Computed values

| formula | symmetry | measured | functional | longitudinal speed of sound [km/s] | transverse speed of sound [km/s] | Debye temperature [K] |
|---|---|---|---|---|---|---|
| Ti2AlN | P63/mmc | longitudinal speed of sound = 8700 m/s, or 8.7 km/s (211 MAX phase), transverse speed of sound = 5.328 km/s (211 MAX phase), Debye temperature = 600 K (211 MAX phase, diffraction) | LDA | 8.75 | 5.34 | 755 |
| orthopyroxene-type manganese metagermanate | - | Debye temperature = 230 K (orthopyroxene (enstatite type), calorimetric, from heat capacity between 15.6 and 29 K); MnGeO3 (ilmenite structure, R-3): longitudinal speed of sound = 6.96 km/s (polycrystal), transverse speed of sound = 3.61 km/s (polycrystal) | revPBE | 4.48 | 2.63 | 366 |
| Y3Ga5O12 | Ia-3d | Debye temperature = 584.5 K (garnet) | revPBE+D3 | 6.85 | 3.78 | 551 |
| LiSn₂As₂ | R3̄m | - | LDA | 3.60 | 2.03 | 236 |